Computed values

r²SCAN+rVV10 run on indium zinc oxide glass (In0.72Zn0.28O1.36) (remark: a learned potential made the glass) finished: harmonic vibrational heat capacity per unit mass at 100 K = 0.180 kJ/(kg K), harmonic vibrational heat capacity per unit mass at 150 K = 0.257 kJ/(kg K), harmonic vibrational heat capacity per unit mass at 200 K = 0.315 kJ/(kg K), harmonic vibrational heat capacity per unit mass at 250 K = 0.356 kJ/(kg K), harmonic vibrational heat capacity per unit mass at room temperature = 0.385 kJ/(kg K), harmonic vibrational heat capacity per unit mass at 400 K = 0.420 kJ/(kg K)
r²SCAN+rVV10 run on Ge–Sb–Te–Se glass (17 at.% Ge, 27 at.% Sb, 50 at.% Te and 6 at.% Se) (remark: a learned potential made the glass) finished: harmonic vibrational heat capacity per unit mass at 100 K = 0.179 kJ/(kg K), harmonic vibrational heat capacity per unit mass at 150 K = 0.199 kJ/(kg K), harmonic vibrational heat capacity per unit mass at 200 K = 0.207 kJ/(kg K), harmonic vibrational heat capacity per unit mass at 250 K = 0.211 kJ/(kg K), harmonic vibrational heat capacity per unit mass at room temperature = 0.214 kJ/(kg K), harmonic vibrational heat capacity per unit mass at 400 K = 0.216 kJ/(kg K)
r²SCAN+rVV10 run on amorphous Zn64Sn36 oxide (remark: a learned potential made the glass) finished: harmonic vibrational heat capacity per unit mass at 500 K = 0.503 kJ/(kg K), harmonic vibrational heat capacity per unit mass at 600 K = 0.517 kJ/(kg K)
r²SCAN+rVV10 run on Zn0.63Al0.22W0.1Mg0.05Ox glass (remark: a learned potential made the glass) finished: harmonic vibrational heat capacity per unit mass at 500 K = 0.582 kJ/(kg K), harmonic vibrational heat capacity per unit mass at 600 K = 0.602 kJ/(kg K)
r²SCAN+rVV10 run on Zn0.42Sn0.27W0.18Si0.13Ox glass (remark: a learned potential made the glass) finished: harmonic vibrational heat capacity per unit mass at 500 K = 0.484 kJ/(kg K), harmonic vibrational heat capacity per unit mass at 600 K = 0.502 kJ/(kg K)
r²SCAN+rVV10 run on As–Se glass (21 at.% As and 79 at.% Se) (remark: a learned potential made the glass) finished: harmonic vibrational heat capacity per unit mass at 100 K = 0.228 kJ/(kg K), harmonic vibrational heat capacity per unit mass at 150 K = 0.268 kJ/(kg K), harmonic vibrational heat capacity per unit mass at 200 K = 0.288 kJ/(kg K), harmonic vibrational heat capacity per unit mass at 250 K = 0.298 kJ/(kg K), harmonic vibrational heat capacity per unit mass at room temperature = 0.304 kJ/(kg K), harmonic vibrational heat capacity per unit mass at 400 K = 0.311 kJ/(kg K)
r²SCAN+rVV10 run on In0.57Ge0.22Sn0.13Si0.08Ox glass (remark: a learned potential made the glass) finished: harmonic vibrational heat capacity per unit mass at 500 K = 0.473 kJ/(kg K), harmonic vibrational heat capacity per unit mass at 600 K = 0.490 kJ/(kg K)
r²SCAN+rVV10 run on amorphous Al50Hf33Y17 oxide (remark: a learned potential made the glass) finished: harmonic vibrational heat capacity per unit mass at 100 K = 0.151 kJ/(kg K), harmonic vibrational heat capacity per unit mass at 150 K = 0.239 kJ/(kg K), harmonic vibrational heat capacity per unit mass at 200 K = 0.313 kJ/(kg K), harmonic vibrational heat capacity per unit mass at 250 K = 0.370 kJ/(kg K), harmonic vibrational heat capacity per unit mass at room temperature = 0.414 kJ/(kg K), harmonic vibrational heat capacity per unit mass at 400 K = 0.472 kJ/(kg K)
r²SCAN+rVV10 run on Si0.65Sr0.35Ox glass (remark: a learned potential made the glass) finished: harmonic vibrational heat capacity per unit mass at 500 K = 0.723 kJ/(kg K), harmonic vibrational heat capacity per unit mass at 600 K = 0.761 kJ/(kg K)
r²SCAN+rVV10 run on amorphous Ta67Hf33 oxide (remark: a learned potential made the glass) finished: harmonic vibrational heat capacity per unit mass at 500 K = 0.337 kJ/(kg K), harmonic vibrational heat capacity per unit mass at 600 K = 0.349 kJ/(kg K)
r²SCAN+rVV10 run on Si-Al-Mg-Zr-O-N glass (cation ratio Si:Al:Mg:Zr = 61:15:13:11, N/(N+O) = 0.45) (remark: a learned potential made the glass) finished: harmonic vibrational heat capacity per unit mass at 500 K = 0.878 kJ/(kg K), harmonic vibrational heat capacity per unit mass at 600 K = 0.932 kJ/(kg K)
r²SCAN run on amorphous Zr76Cu24 (remark: a learned potential made the glass) finished: harmonic vibrational heat capacity per unit mass at 500 K = 0.291 kJ/(kg K), harmonic vibrational heat capacity per unit mass at 600 K = 0.292 kJ/(kg K)
r²SCAN+rVV10 run on amorphous Si57Al16Mg16Sr11 oxide (remark: a learned potential made the glass) finished: harmonic vibrational heat capacity per unit mass at 100 K = 0.262 kJ/(kg K), harmonic vibrational heat capacity per unit mass at 150 K = 0.406 kJ/(kg K), harmonic vibrational heat capacity per unit mass at 200 K = 0.525 kJ/(kg K), harmonic vibrational heat capacity per unit mass at 250 K = 0.622 kJ/(kg K), harmonic vibrational heat capacity per unit mass at room temperature = 0.701 kJ/(kg K), harmonic vibrational heat capacity per unit mass at 400 K = 0.818 kJ/(kg K)
r²SCAN run on glassy Fe–Ta (91 at.% Fe and 9 at.% Ta) (remark: a learned potential made the glass; some cells are partly ordered) finished: harmonic vibrational heat capacity per unit mass at 100 K = 0.204 kJ/(kg K), harmonic vibrational heat capacity per unit mass at 150 K = 0.274 kJ/(kg K), harmonic vibrational heat capacity per unit mass at 200 K = 0.309 kJ/(kg K), harmonic vibrational heat capacity per unit mass at 250 K = 0.328 kJ/(kg K), harmonic vibrational heat capacity per unit mass at room temperature = 0.339 kJ/(kg K), harmonic vibrational heat capacity per unit mass at 400 K = 0.351 kJ/(kg K)
r²SCAN+rVV10 run on HfYLaOx glass (Hf:Y:La = 82:10:8) (remark: a learned potential made the glass) finished: harmonic vibrational heat capacity per unit mass at 100 K = 0.122 kJ/(kg K), harmonic vibrational heat capacity per unit mass at 150 K = 0.180 kJ/(kg K), harmonic vibrational heat capacity per unit mass at 200 K = 0.225 kJ/(kg K), harmonic vibrational heat capacity per unit mass at 250 K = 0.259 kJ/(kg K), harmonic vibrational heat capacity per unit mass at room temperature = 0.283 kJ/(kg K), harmonic vibrational heat capacity per unit mass at 400 K = 0.314 kJ/(kg K)
r²SCAN+rVV10 run on SnZnWOx glass (Sn:Zn:W = 77:13:10) (remark: a learned potential made the glass) finished: harmonic vibrational heat capacity per unit mass at 500 K = 0.439 kJ/(kg K), harmonic vibrational heat capacity per unit mass at 600 K = 0.454 kJ/(kg K)
r²SCAN+rVV10 run on amorphous Sb27Ge5Te56S12 (remark: a learned potential made the glass) finished: harmonic vibrational heat capacity per unit mass at 100 K = 0.178 kJ/(kg K), harmonic vibrational heat capacity per unit mass at 150 K = 0.199 kJ/(kg K), harmonic vibrational heat capacity per unit mass at 200 K = 0.208 kJ/(kg K), harmonic vibrational heat capacity per unit mass at 250 K = 0.213 kJ/(kg K), harmonic vibrational heat capacity per unit mass at room temperature = 0.216 kJ/(kg K), harmonic vibrational heat capacity per unit mass at 400 K = 0.219 kJ/(kg K)
r²SCAN+rVV10 run on silicon-carbon glass (62 at.% Si and 38 at.% C, ρ = 2.280 g/cm³) (remark: a learned potential made the glass) finished: harmonic vibrational heat capacity per unit mass at 500 K = 0.958 kJ/(kg K), harmonic vibrational heat capacity per unit mass at 600 K = 1.01 kJ/(kg K)
r²SCAN+rVV10 run on amorphous Si77Ca23 oxynitride with 18% N (remark: a learned potential made the glass) finished: harmonic vibrational heat capacity per unit mass at 500 K = 0.933 kJ/(kg K), harmonic vibrational heat capacity per unit mass at 600 K = 0.990 kJ/(kg K)
r²SCAN+rVV10 run on La-Si-Al-O-N glass (cation ratio La:Si:Al = 36:34:30, N/(N+O) = 0.15) (remark: a learned potential made the glass) finished: harmonic vibrational heat capacity per unit mass at 100 K = 0.195 kJ/(kg K), harmonic vibrational heat capacity per unit mass at 150 K = 0.290 kJ/(kg K), harmonic vibrational heat capacity per unit mass at 200 K = 0.366 kJ/(kg K), harmonic vibrational heat capacity per unit mass at 250 K = 0.427 kJ/(kg K), harmonic vibrational heat capacity per unit mass at room temperature = 0.475 kJ/(kg K), harmonic vibrational heat capacity per unit mass at 400 K = 0.543 kJ/(kg K)
r²SCAN+rVV10 run on Ge–Sb–Te–Se glass (20 at.% Ge, 22 at.% Sb, 27 at.% Te and 31 at.% Se) (remark: a learned potential made the glass) finished: harmonic vibrational heat capacity per unit mass at 100 K = 0.193 kJ/(kg K), harmonic vibrational heat capacity per unit mass at 150 K = 0.219 kJ/(kg K), harmonic vibrational heat capacity per unit mass at 200 K = 0.231 kJ/(kg K), harmonic vibrational heat capacity per unit mass at 250 K = 0.237 kJ/(kg K), harmonic vibrational heat capacity per unit mass at room temperature = 0.240 kJ/(kg K), harmonic vibrational heat capacity per unit mass at 400 K = 0.244 kJ/(kg K)
r²SCAN+rVV10 run on Si-Ca-O-N glass (cation ratio Si:Ca = 83:17, N/(N+O) = 0.05) (remark: a learned potential made the glass) finished: harmonic vibrational heat capacity per unit mass at 100 K = 0.270 kJ/(kg K), harmonic vibrational heat capacity per unit mass at 150 K = 0.419 kJ/(kg K), harmonic vibrational heat capacity per unit mass at 200 K = 0.543 kJ/(kg K), harmonic vibrational heat capacity per unit mass at 250 K = 0.645 kJ/(kg K), harmonic vibrational heat capacity per unit mass at room temperature = 0.730 kJ/(kg K), harmonic vibrational heat capacity per unit mass at 400 K = 0.859 kJ/(kg K)
r²SCAN+rVV10 run on amorphous Sb8Se92 (remark: a learned potential made the glass) finished: harmonic vibrational heat capacity per unit mass at 500 K = 0.298 kJ/(kg K), harmonic vibrational heat capacity per unit mass at 600 K = 0.299 kJ/(kg K)
r²SCAN run on amorphous Fe66Co20Y14 (remark: a learned potential made the glass) finished: harmonic vibrational heat capacity per unit mass at 500 K = 0.398 kJ/(kg K), harmonic vibrational heat capacity per unit mass at 600 K = 0.401 kJ/(kg K)